Within r2SCAN+rVV10, a (0001)-oriented Tl₂Se surface (P6₃/mmc, No. 194) is found to have a surface energy of 0.1 J/m². Within HSE06, SnSb₃S₃Br₅ (P1, No. 1) is found to have a calculated least direct gap of 2.22 eV and a calculated band gap with spin-orbit coupling of 1.93 eV. Mg3Mn2Ti5N10 (P21/m) was studied in r2SCAN, where its density equals 4.87 g/cm³, its energy above competing phases equals 17 meV/atom, its cohesive energy equals 5.58 eV/atom and its states at Fermi level equals 0.25 per eV per atom. Ga₆Co₅Mn (Immm, No. 71) was studied in r2SCAN, where its bulk modulus equals 165 GPa. HfInAgS₄ (P4₁22, No. 91) was studied in r2SCAN+rVV10, where its energy of formation equals -1.0 eV per atom. ZnLa₂GeO₂ (P6₃/mmc, No. 194) was studied in r2SCAN, where its net moment equals 0.0 μB per atom. CdAcAsSe (I-4m2, No. 119) was studied in r2SCAN+rVV10, where its density equals 7.19 g/cm³ and its cohesive energy equals 4.07 eV/atom. Within HSE06, Ga₃CsF₈ (P4/nmm, No. 129) is found to have a calculated least direct gap of 4.97 eV and a calculated band gap with spin-orbit coupling of 4.75 eV. Within r2SCAN+rVV10, MoSeCl (P-1) is found to have an energy of formation of -0.9 eV per atom. The (11-2) surface of Sc2TaS6 (C2/m) was studied in r2SCAN+D4, where its surface energy equals 0.2 J/m². Within HSE06, BiLiOTe (P4/nmm, No. 129) is found to have a net moment of 0.0 μB per atom. Within r2SCAN, a (11-20)-oriented InZr₂ surface (P6₃/mmc, No. 194) is found to have a work function of 4.2 eV. Within r2SCAN, Zn3Ga6Ge3As4P8 (C2) is found to have a volume of 21 Å³ per atom. a (010)-oriented InBa₄O surface (Cmcm, No. 63) was studied in RPBE (remark: on (010), next to Ba and In), where its barrier to splitting adsorbed N2 in RPBE equals 1.88 eV, its barrier to splitting gaseous N2 in RPBE equals 1.15 eV, its energy of N2's fragments side by side in RPBE equals -0.21 eV and its transition-state energy for splitting N2 in RPBE equals 1.15 eV. LaZn3As3 (C2/m) was studied in r2SCAN, where its net moment equals 0.0 μB per atom. ScHf4Ti2N8 (C2/m) was studied in r2SCAN, where its density equals 9.29 g/cm³, its energy above competing phases equals 26 meV/atom, its cohesive energy equals 7.10 eV/atom and its states at Fermi level equals 0.23 per eV per atom. Within r2SCAN, Zn₃Ni₂La (Pnma, No. 62) is found to have a bulk modulus of 88 GPa. Within r2SCAN+rVV10, MgNiAl₆V₆O₃₂As₂ (R3, No. 146) is found to have a shear modulus of 46 GPa and a Young's modulus of 112 GPa. Within r2SCAN+rVV10, K2AgNbS4 (Fddd) is found to have a density-of-states mass of the electrons of 1.84 mₑ, a density-of-states mass of the holes of 2.52 mₑ, an electrons' least distance to the next band, among the states near their edge of 0.01 eV, an electron mass in the lightest direction of 1.31 mₑ, an electron mass in the heaviest direction of 2.74 mₑ and a distance from the electrons' edge to the other spin's of 0.00 eV. Within r2SCAN, Bi₂NiTi₄ (I4/mcm, No. 140) is found to have a volume of 19 Å³ per atom. Within r2SCAN, Ta₃SbSe₆ (P6₃22, No. 182) is found to have a shear modulus of 41 GPa and a Young's modulus of 101 GPa. Within r2SCAN, Ga₂GeSe (I-42d, No. 122) is found to have a volume of 24 Å³ per atom. Within HSE06, InAlO2 (Pna21) is found to have a volume of 15 Å³ per atom. Rh₃Mn₂CoO₈ (R-3m, No. 166) was studied in r2SCAN, where its volume equals 11 Å³ per atom.